Calculated properties

NaAgGe2H6 (Pm)
functional: r2SCAN
average distance from the Ag site to its 9 nearest neighbors: 2.787 Å